1. step from cyclo[CH(O)CHCHCHCHCH]* and O* (initial state) to cyclo[CCHCH(O)CHCHCH]* and OH* (final state) on the Rh(211) facet: harmonic transition-state theory on optB88-vdW//rev-vdW-DF2 (remark: the same calculation in rev-vdW-DF2 missed its lab check on barriers; a lower minimum lies just before the saddle) log10 k_fwd (s⁻¹ per site, unit coverages) at 200 °C 2.6, log10 k_fwd (s⁻¹ per site, unit coverages) at 300 °C 4.4, log10 k_fwd (s⁻¹ per site, unit coverages) at 400 °C 5.7
2. the reaction Al(CH3)* + H* → Al* + CH4* on Ru(0001): harmonic transition-state theory on RPBE//rev-vdW-DF2 log10 k_fwd (s⁻¹ per site, unit coverages) at 200 °C -6.7, log10 k_fwd (s⁻¹ per site, unit coverages) at 300 °C -3.3, log10 k_fwd (s⁻¹ per site, unit coverages) at 400 °C -0.9, log10 of the site-normalized backward rate constant in s⁻¹ at unit coverages, 300 °C 2.0
3. elementary step CHCO* + * → CHC* + O* on Mo(110): harmonic transition-state theory on rev-vdW-DF2 (remark: this method missed its lab check on barriers) log10(k_f/s⁻¹) at 200 °C 5.7, log10(k_f/s⁻¹) at 300 °C 7.0, log10(k_f/s⁻¹) at 400 °C 7.9, log10 of the site-normalized backward rate constant in s⁻¹ at unit coverages, 300 °C -10.0
4. reaction AlH2(dmap)* → AlH(dmap)* + H* on Al-terminated θ-CuAl2(001), dmap: 1-dimethylamino-2-propoxide: harmonic transition-state theory on RPBE//rev-vdW-DF2 log10(k_f/s⁻¹) at 200 °C 7.0, log10(k_f/s⁻¹) at 300 °C 8.2, log10(k_f/s⁻¹) at 400 °C 9.0, log10 of the site-normalized backward rate constant in s⁻¹ at unit coverages, 300 °C 9.7, log10 of the reaction probability per gas-surface collision at 300 °C -1.2
5. reaction Ni(CH2CHCH2)(Cp)* → Ni(cyclo[CCHCHCHCH])(CH2CHCH2)* + H* on Ni-terminated δ-Ni2Si(100) (axes b < a < c): harmonic transition-state theory on optB88-vdW//rev-vdW-DF2 (remark: the same calculation in rev-vdW-DF2 missed its lab check on barriers; close to its periodic image, so may depend on the cell's size; the barrier may be too low, as DFT didn't follow the whole path) log10(k_f/s⁻¹) at 200 °C -1.3, log10(k_f/s⁻¹) at 300 °C 1.3, log10(k_f/s⁻¹) at 400 °C 3.1, log10 of the site-normalized backward rate constant in s⁻¹ at unit coverages, 300 °C 1.4, log10 of the reaction probability per gas-surface collision at 300 °C 0.0
6. surface reaction C2H4* → CH2CH* + H* on the Si-terminated MnP-type RhSi(011) surface (axes b < a < c): harmonic transition-state theory on rev-vdW-DF2 (remark: this method missed its lab check on barriers) log10(k_f/s⁻¹) at 200 °C 4.9, log10(k_f/s⁻¹) at 300 °C 6.3, log10(k_f/s⁻¹) at 400 °C 7.3, log10 of the site-normalized backward rate constant in s⁻¹ at unit coverages, 300 °C 7.5, log10 of the reaction probability per gas-surface collision at 300 °C -2.1
7. elementary step SiF3CH3* + * → CH3* + SiF3* on Si-terminated TiSi2(111) in the C54 phase: harmonic transition-state theory on rev-vdW-DF2 (remark: this method missed its lab check on barriers) log10(k_f/s⁻¹) at 200 °C -5.1, log10(k_f/s⁻¹) at 300 °C -2.2, log10(k_f/s⁻¹) at 400 °C -0.2, log10 of the site-normalized backward rate constant in s⁻¹ at unit coverages, 300 °C -1.2, log10 of the reaction probability per gas-surface collision at 300 °C -15.6
8. MoF5* + SiI3* -> MoF4* + SiFI3* on Si-terminated tetragonal MoSi2 (112): harmonic transition-state theory on rev-vdW-DF2 (remark: this method missed its lab check on barriers; only an estimate, as no saddle converged) log10 k_fwd (s⁻¹ per site, unit coverages) at 200 °C -14.1, log10 k_fwd (s⁻¹ per site, unit coverages) at 300 °C -9.2, log10 k_fwd (s⁻¹ per site, unit coverages) at 400 °C -5.8
9. elementary step HN(CH3)2* + * → N(CH3)2* + H* on NiSi2(111) with Si termination: harmonic transition-state theory on RPBE//rev-vdW-DF2 log10(k_f/s⁻¹) at 200 °C 3.1, log10(k_f/s⁻¹) at 300 °C 4.8, log10(k_f/s⁻¹) at 400 °C 6.0, log10 of the site-normalized backward rate constant in s⁻¹ at unit coverages, 300 °C 1.8, log10 of the reaction probability per gas-surface collision at 300 °C -9.7
10. bond-breaking step SiH(CH3)3* → Si(CH3)3* + H* on fluorine-precovered iridium (111), 11.6 F nm⁻², in-plane cell area 1.03 nm²: harmonic transition-state theory on r²SCAN+rVV10//rev-vdW-DF2 (remark: the same calculation in rev-vdW-DF2 missed its lab check on clean surfaces' barriers; an adsorbed state may be short-lived; may be too fast, as any rise to the separated fragments isn't counted) log10(k_f/s⁻¹) at 200 °C 13.0, log10(k_f/s⁻¹) at 300 °C 13.1, log10(k_f/s⁻¹) at 400 °C 12.9
11. surface reaction CHNH2* → CNH2* + H* on the Si-terminated PtSi(011) surface (axes b < a < c): harmonic transition-state theory on optB88-vdW//rev-vdW-DF2 (remark: the same calculation in rev-vdW-DF2 missed its lab check on barriers) log10(k_f/s⁻¹) at 200 °C -3.9, log10(k_f/s⁻¹) at 300 °C -1.0, log10(k_f/s⁻¹) at 400 °C 1.1
12. the reaction SiBr3CH3* → SiBr3* + CH3* on Si-terminated NbSi2(10-12): harmonic transition-state theory on rev-vdW-DF2 (remark: this method missed its lab check on barriers; only an estimate, as no saddle converged; further bonds break past the saddle) log10(k_f/s⁻¹) at 200 °C -0.1, log10(k_f/s⁻¹) at 300 °C 2.2, log10(k_f/s⁻¹) at 400 °C 3.8, log10 of the site-normalized backward rate constant in s⁻¹ at unit coverages, 300 °C -5.1, log10 of the reaction probability per gas-surface collision at 300 °C -10.9
13. scission of surface-bound CH3N(C)CH2CCH into surface-bound CH3N(C)CH2C and CH on Ni(111): harmonic transition-state theory on rev-vdW-DF2 (remark: this method missed its lab check on barriers) log10(k_f/s⁻¹) at 200 °C 0.9, log10(k_f/s⁻¹) at 300 °C 3.0, log10(k_f/s⁻¹) at 400 °C 4.5, log10 of the site-normalized backward rate constant in s⁻¹ at unit coverages, 300 °C 6.4
14. HCN(ads) → CN(ads) + H(ads) on NiSi(010) (Ni/Si termination, b < a < c): harmonic transition-state theory on RPBE//rev-vdW-DF2 (remark: the surface itself rearranges) log10(k_f/s⁻¹) at 200 °C 2.1, log10(k_f/s⁻¹) at 300 °C 4.1, log10(k_f/s⁻¹) at 400 °C 5.5, log10 of the site-normalized backward rate constant in s⁻¹ at unit coverages, 300 °C 5.6, log10 of the reaction probability per gas-surface collision at 300 °C -2.8
15. elementary step CH3CCHC(CH3)O* → CH3CCHC(CH2)O* + H* at the Co/Si-terminated (100) surface of CoSi: harmonic transition-state theory on RPBE//rev-vdW-DF2 log10(k_f/s⁻¹) at 200 °C 7.7, log10(k_f/s⁻¹) at 300 °C 8.7, log10(k_f/s⁻¹) at 400 °C 9.3, log10 of the site-normalized backward rate constant in s⁻¹ at unit coverages, 300 °C 9.1
16. elementary step MoF5(ads) + H(ads) → MoF4(ads) + HF(ads) on the Si-terminated (110) surface of Mo3Si: harmonic transition-state theory on RPBE//rev-vdW-DF2 (remark: a lower path, on which other bonds change too, may exist) log10 k_fwd (s⁻¹ per site, unit coverages) at 200 °C 2.7, log10 k_fwd (s⁻¹ per site, unit coverages) at 300 °C 4.7, log10 k_fwd (s⁻¹ per site, unit coverages) at 400 °C 6.1
17. TiNI3 + H → TiNI2 + HI reaction with all species adsorbed on N/Ti-terminated TiN(100): harmonic transition-state theory on rev-vdW-DF2 (remark: this method missed its lab check on barriers) log10 k_fwd (s⁻¹ per site, unit coverages) at 200 °C -1.5, log10 k_fwd (s⁻¹ per site, unit coverages) at 300 °C 1.1, log10 k_fwd (s⁻¹ per site, unit coverages) at 400 °C 3.0, log10 of the site-normalized backward rate constant in s⁻¹ at unit coverages, 300 °C 11.9
18. the reaction AlHBr* → AlH* + Br* on Al-terminated Al3Ti(110): harmonic transition-state theory on optB88-vdW//rev-vdW-DF2 (remark: the same calculation in rev-vdW-DF2 missed its lab check on barriers) log10(k_f/s⁻¹) at 200 °C 10.6, log10(k_f/s⁻¹) at 300 °C 11.1, log10(k_f/s⁻¹) at 400 °C 11.3, log10 of the site-normalized backward rate constant in s⁻¹ at unit coverages, 300 °C 12.4
19. CHCHCHCHCCCHCH* → CHCHCCCHCH* + C2H2* over the Si-terminated (011) facet of IrSi (b < a < c): harmonic transition-state theory on RPBE//rev-vdW-DF2 log10(k_f/s⁻¹) at 200 °C -0.6, log10(k_f/s⁻¹) at 300 °C 1.8, log10(k_f/s⁻¹) at 400 °C 3.6, log10 of the site-normalized backward rate constant in s⁻¹ at unit coverages, 300 °C 0.1
20. BHOC(CF3)(CHC(CF3)(O))* → BOC(CF3)(CHC(CF3)(O))* + H* on Cu(111): harmonic transition-state theory on optB88-vdW//rev-vdW-DF2 (remark: the same calculation in rev-vdW-DF2 missed its lab check on barriers) log10(k_f/s⁻¹) at 200 °C 8.6, log10(k_f/s⁻¹) at 300 °C 9.6, log10(k_f/s⁻¹) at 400 °C 10.3, log10 of the site-normalized backward rate constant in s⁻¹ at unit coverages, 300 °C 9.8
21. (CH3)3CNH(ads) → (CH3)3CN(ads) + H(ads) on ε-TaN(10-11) (N termination): harmonic transition-state theory on rev-vdW-DF2 (remark: this method missed its lab check on barriers) log10(k_f/s⁻¹) at 200 °C 6.6, log10(k_f/s⁻¹) at 300 °C 7.7, log10(k_f/s⁻¹) at 400 °C 8.5, log10 of the site-normalized backward rate constant in s⁻¹ at unit coverages, 300 °C -1.3
22. TiCl4* + AlI2* -> AlClI2* + TiCl3* on γ-TiAl(110) with Al termination: harmonic transition-state theory on RPBE//rev-vdW-DF2 (remark: further bonds break past the saddle) log10 k_fwd (s⁻¹ per site, unit coverages) at 200 °C 7.3, log10 k_fwd (s⁻¹ per site, unit coverages) at 300 °C 8.4, log10 k_fwd (s⁻¹ per site, unit coverages) at 400 °C 9.1